Computed values

- Y-doped rocksalt ZnO with Y on 8.33% of cation sites and charge-compensating cation vacancies on 4.17%, relaxed lattice parameters and positions (zero stress), one Zn42Y4O48 SQS, no configurational averaging: HSE06 on r²SCAN+rVV10 geometries (remark: this method missed its lab check) calculated band gap (counting any defect levels) 3.0 eV
- polar Pca2₁ HfO2 with cation-site fractions of 6.25% Mg and 6.25% W, σ = 0, Hf28Mg2W2O64 SQS (one configuration), homogeneous P reversal through P4_2/nmc: HSE06 on r²SCAN+rVV10 geometries (remark: the tetragonal structure is distorted) calculated band gap (at the transition state) 4.1 eV